First-principles data

- ScAl₃N₄(010) [Cm] [wurtzite (11-20)] covered by WSe₂(0001) [P6₃/mmc]: r²SCAN+rVV10 ideal work of separation 0.423 J/m2, d_min (film–substrate) 3.13 Å, interface dipole barrier 0.0917 eV
- Fe4Pt in I4/m: DFT (r2SCAN) D_calc 11.02 g/cm3, energy above the lowest-energy combination of other phases 5 meV/atom, atomization energy per atom 5.03 eV atom⁻¹, N(EF) 0.53 per eV per atom
- Ge/InAlP (50% In) (substrate: Ge(110)): HSE06 + spin-orbit coupling valence band lineup (Ge measured from In₀.₅Al₀.₅P) 1.33 eV, computed bandgap of Ge 0.716 eV, computed bandgap of In₀.₅Al₀.₅P 2.17 eV
- AlNiGe in F-43m: DFT (r2SCAN) shear modulus of elasticity 59 GPa, tensile modulus 155 GPa
- AlGaN₂(010) [Pmc2₁] [wurtzite (10-10)] covered by BaI₂(001) [Pnma], lattice match 3: r²SCAN+rVV10 ideal work of separation 0.626 J/m2, d_min (film–substrate) 2.71 Å, interface dipole barrier -1.32 eV
- ZrO₂(001) [P4₂/nmc] covered by MgAg(110) [Pm-3m], lattice match 2: r²SCAN+rVV10 (remark: this method failed a lab check: work of separation) ideal work of separation 0.969 J/m2
- Hf₂BN in Cmcm: DFT (r2SCAN) computed bandgap 0.00 eV
- CuInS₂(101) [I-42d] covered by Ba₄Ta₂O₉(0001) [P6₃/m]: r²SCAN+rVV10 ideal work of separation 0.576 J/m2, d_min (film–substrate) 1.89 Å, interface dipole barrier -2.29 eV
- I4/mcm Ir3Si(101) on P63/mmc Cd(0001), fit 3: r²SCAN+rVV10 ideal work of separation 2.41 J/m2, d_min (film–substrate) 2.66 Å, contact potential difference Φ(Ir₃Si) − Φ(Cd) 1.28 eV
- CuInSe₂(101) [I-42d] covered by CdS(110) [F-43m], lattice match 2: r²SCAN+rVV10 ideal work of separation 0.502 J/m2, d_min (film–substrate) 2.18 Å, interface dipole barrier 0.0812 eV
- I4/mcm Ta5Si3(101) on P3221 SiO2(10-10): r²SCAN+rVV10 with HSE06 band edges (remark: this method failed a lab check: a barrier's change between two metals on one substrate) ΦBn 3.43 eV, ΦBp 4.44 eV
- Zn/GaSb(110) Schottky junction: DFT (r2SCAN) interfacial energy 0.636 J/m2
- Cu₂SnTe₃(010) [Imm2]/YCuS₂(100) [Pnma] interface, lattice match 2: r²SCAN+rVV10 with HSE06 band edges (remark: this method failed a lab check: a barrier's change between two metals on one substrate) ΦBn 1.08 eV, ΦBp 1.58 eV
- WSeS on MoSe2: r²SCAN+rVV10 with HSE06 band edges conduction band lineup (WSeS measured from MoSe₂) -0.155 eV
- Pt(100) [Fm-3m]/Sr₂Sn(001) [Pnma] interface: r²SCAN+rVV10 with HSE06 band edges (remark: this method failed a lab check: a barrier's change between two metals on one substrate) ΦBn 0.582 eV, ΦBp -0.0545 eV
- I4/mcm TlInSe2(100) on Fd-3m Ge(111): r²SCAN+rVV10 ideal work of separation 1.00 J/m2, d_min (film–substrate) 2.51 Å, interface dipole barrier -0.233 eV
- ZrO₂(001) [P4₂/nmc] covered by GaSb(110) [F-43m], lattice match 2: r²SCAN+rVV10 ideal work of separation 0.348 J/m2, d_min (film–substrate) 1.97 Å, interface dipole barrier -0.140 eV
- Pd₃B(001) [Pnma] covered by TaB₂(10-11) [P6/mmm]: r²SCAN+rVV10 ideal work of separation 3.15 J/m2, d_min (film–substrate) 1.85 Å, contact potential difference Φ(TaB₂) − Φ(Pd₃B) -0.443 eV
- Ni(111) [Fm-3m] covered by Al(111) [Fm-3m], lattice match 2: r²SCAN+rVV10 ideal work of separation 4.02 J/m2, d_min (film–substrate) 2.25 Å, contact potential difference Φ(Al) − Φ(Ni) -0.921 eV
- Fm-3m Pt(100) on I4/mmm Sr3Ti2O7(001): r²SCAN+rVV10 with HSE06 band edges (remark: this method failed a lab check: a barrier's change between two metals on one substrate) ΦBn 0.599 eV, ΦBp 2.85 eV
- Ge/Si0.875Sn0.125 on Si(001): HSE06 + spin-orbit coupling conduction band lineup (Si₀.₈₇₅Sn₀.₁₂₅ measured from Ge) -0.422 eV, valence band lineup (Ge measured from Si₀.₈₇₅Sn₀.₁₂₅) 0.567 eV, computed bandgap of Ge 0.455 eV, computed bandgap of Si₀.₈₇₅Sn₀.₁₂₅ 0.600 eV
- ZrO₂(110) [Pca2₁] covered by SrMg(110) [Pm-3m]: r²SCAN+rVV10 (remark: this method failed a lab check: work of separation) ideal work of separation 1.43 J/m2
- P42/mnm MgF2(110) on Ibam Ba2ZnBi2(011), fit 2: r²SCAN+rVV10 with HSE06 band edges valence band lineup (MgF₂ measured from Ba₂ZnBi₂) -7.92 eV, conduction band lineup (MgF₂ measured from Ba₂ZnBi₂) 1.68 eV
- Y/GaP(100) Schottky junction: r²SCAN with HSE06 band edges (remark: this method failed a lab check: a barrier's change between two contacts on one III–V crystal; this method failed a lab check: a barrier's change between two nitrides or other such compounds on Si or Ge) ΦBn 0.790 eV, ΦBp 1.44 eV